layered LiO2Ti (11-20), 4.3 Å film by DFT-LDA (remark: doubtful: it includes the strain energy of another functional's geometry) -> surface energy 2.08 J m-2
tetragonal ordered Hf0.25Zr0.25Ti0.5O2 (space group I-4m2) by DFT (PBE) -> length of lattice vector a 6.823 Å, c-axis lattice parameter 6.416 Å, theoretical density 5.487 g/cm^3, nearest-neighbor distance averaged over all atoms 1.862 Å, smallest interatomic separation 1.811 Å
tetragonal ordered PbHf0.5Ti0.5O3 (space group P4mm) by DFT (PBEsol) -> calculated largest spacing between adjacent energy levels near the Fermi level 2.451 eV, calculated HOMO-LUMO energy gap ΔE_HL 2.451 eV
rhombohedral GaInO4Zn (11-20) (space group R3m), 4.9 Å film by DFT-LDA -> surface energy 1.43 J m-2